Calculated properties

La4RuCd (space group F-43m, No. 216), at the r2SCAN equilibrium geometry / r2SCAN + SOC + Boltzmann transport with a constant relaxation time (remark: the same calculation in r2SCAN missed its lab check on Hall coefficients for a constant mean free path) / initial slope dρ_H/dB of the ordinary Hall resistivity at 295 K (negative if electron-like) -14.1 ×10⁻¹⁰ m³/C